## Mn2RhNiAs2 (space group Pm)
PBE results
net magnetic moment: 1.09 μB per atom